First-principles data

1. GeHf3O8 in P2/m: HSE06 calculated minimum direct band gap 4.212 eV
2. Hg2SSe in P3m1, -2.4% biaxial strain in the (0001) plane: Stillinger-Weber (force field) strain energy 9.566 meV atom⁻¹, mean in-plane normal stress in the tension-positive convention -2.465 GPa